Crystal, Theory, Remark, Result
reaction Mo(N(CH3)2)* + O* → Mo(CH3NCH2)* + OH* on Mo(110), harmonic transition-state theory on r2SCAN+rVV10//rev-vdW-DF2, the same calculation in rev-vdW-DF2 missed its lab check on barriers, "log10 of the forward rate constant in s⁻¹ (200 °C, per site at unit coverages) -1.9; log10 of the forward rate constant in s⁻¹ (300 °C, per site at unit coverages) 0.6; log10 of the forward rate constant in s⁻¹ (400 °C, per site at unit coverages) 2.4; log10 of the backward rate constant in s⁻¹ (300 °C, per site at unit coverages) 3.3"
CH3C(CH2)OH(a) → CH3C(CH)OH(a) + H(a) on the Ru(0001) facet, harmonic transition-state theory on r2SCAN+rVV10//rev-vdW-DF2, the same calculation in rev-vdW-DF2 missed its lab check on barriers, "log10 of the forward rate constant in s⁻¹ (200 °C) 11.8; log10 of the forward rate constant in s⁻¹ (300 °C) 12.0; log10 of the forward rate constant in s⁻¹ (400 °C) 12.2; log10 of the backward rate constant in s⁻¹ (300 °C, per site at unit coverages) 7.1; log10 of the reaction probability per collision from the gas (300 °C) 0.0"